{"formula": "Ga2SeS", "sg": "P2/m", "case": "nanosheet, 2 ML", "xc": "r²SCAN+D4", "directionally averaged hole effective mass (harmonic mean) [mₑ]": 3.922}
{"formula": "ScCr2Te4", "sg": "C2/m", "xc": "r²SCAN", "cell length a [angstrom]": 14.84, "cell parameter along the b axis [angstrom]": 4.026, "lattice parameter c [angstrom]": 7.119, "crystal density [g/cc]": 5.848, "average nearest-neighbour interatomic distance [angstrom]": 2.794, "lattice parameter β (conventional cell) [degrees]": 118.3}
{"formula": "Al2B2P3As(11-20) surface", "sg": "P3m1", "case": "5.3 Å thick", "xc": "PBEsol", "remark": "doubtful: the gap is so narrow that the bands may be crossed or inverted", "calculated smallest direct gap [eV]": 0.219}
{"formula": "CaMg5Se6", "sg": "C2/m", "xc": "HSE06", "calculated smallest direct gap [eV]": 3.390}
{"formula": "Ta2AuAl(100) surface", "sg": "I4/mmm", "case": "9.7 Å thick", "xc": "LDA", "remark": "doubtful: it includes the strain energy of another functional's geometry", "surface energy γ [J/m²]": 2.51}
{"formula": "Sr3CaSc2Ag8Ge6", "sg": "Fmm2", "xc": "PET-MAD-S 1.6 (machine-learned potential)", "mean atomic volume [Å^3/atom]": 22.1}
{"formula": "Sr4ZnIn", "case": "(110) slab, thickness t ≈ 8 Å", "xc": "HSE12+SOC", "calculated band gap Eg [eV]": 0.00}
{"formula": "NbVMo3", "sg": "C2/c", "xc": "r²SCAN", "DOS within ~0.4 eV of EF [states/eV per atom]": 0.595}
{"formula": "Sc2SnAs", "sg": "R-3m", "case": "Hf substituting for Sc, 1 in 14", "xc": "HISS", "DOS within ~0.4 eV of EF [states/eV per atom]": 0.282}
{"formula": "Sr2CaPbSe4", "sg": "P2/m", "xc": "r²SCAN", "cell length a [angstrom]": 7.549, "cell parameter along the b axis [angstrom]": 4.364, "lattice parameter c [angstrom]": 7.585}
{"formula": "GaAlBAs3(100) surface", "sg": "Imm2", "case": "5.6 Å thick", "xc": "HISS", "remark": "doubtful: it includes the strain energy of another functional's geometry", "surface energy γ [J/m²]": 0.94}
{"formula": "Mg2Cd2HgTe5", "sg": "C2", "case": "neutral Hg_Cd defect, 30-site supercell, all Δμ = 0 relative to the elemental phases", "xc": "r²SCAN", "formation energy [eV]": 0.78}
{"formula": "Sc4RhGa3(110) surface", "sg": "P4/mmm", "case": "11.6 Å thick", "xc": "HSE06", "remark": "doubtful: it includes the strain energy of another functional's geometry", "surface energy γ [J/m²]": 1.34}
{"formula": "indium niobate", "sg": "P2/c", "case": "Bi_Nb defect, site fraction 1/4", "xc": "BLYP", "remark": "doubtful: it includes the strain energy of another functional's geometry", "substitution energy E_sub [eV]": 8.46}
{"formula": "Y2HfZrN4", "sg": "P2/m", "case": "neutral Hf_Zr defect, 64-atom simulation cell", "xc": "HSE06", "remark": "doubtful", "DOS within ~0.4 eV of EF [states/eV per atom]": 0.233}
{"formula": "dinickel germanide", "sg": "P6_3/mmc", "case": "Fe_Ge defect, site fraction 1/12", "xc": "r²SCAN", "cell length a [angstrom]": 3.982, "lattice parameter c [angstrom]": 5.016, "average distance from the dopant site to its 11 nearest neighbors [angstrom]": 2.514, "change in cell volume per atom [%]": -0.198}
{"formula": "chalcopyrite cadmium germanium phosphide", "sg": "I-42d", "case": "As_Ge defect, site fraction 1/8", "xc": "r²SCAN+rVV10", "substitution energy E_sub [eV]": 1.54}
{"formula": "GdPd2Si3", "sg": "P6/mmm", "xc": "r²SCAN", "mean atomic volume [Å^3/atom]": 16.4}
{"formula": "MgSnO2", "sg": "Pmm2", "xc": "LDA", "calculated band gap Eg [eV]": 1.03}
{"formula": "Ga4Se3S", "sg": "Cm", "xc": "r²SCAN+D3(BJ)", "mean atomic volume [Å^3/atom]": 23.8}
{"formula": "TaV3B4", "sg": "Cm", "xc": "PBEsol", "mean atomic volume [Å^3/atom]": 9.5}
{"formula": "Hf4Zr2C5", "sg": "R-3m", "case": "vanadium atom occupying a Hf lattice site (site 1 of 2), site fraction 1/12", "xc": "r²SCAN", "DOS within ~0.4 eV of EF [states/eV per atom]": 0.413}
{"formula": "KNa2CrO4(100) surface", "sg": "I-42m", "case": "8.6 Å thick", "xc": "r²SCAN", "IP [eV]": 3.89}
{"formula": "CaCO3-IIIb", "sg": "P-1", "case": "(001) surface, 12.4 Å film", "xc": "PBEsol", "average nearest-neighbour interatomic distance [angstrom]": 1.486, "extent of the slab's atomic coordinates along the surface normal [angstrom]": 10.87, "shortest interatomic distance d_min [angstrom]": 1.267}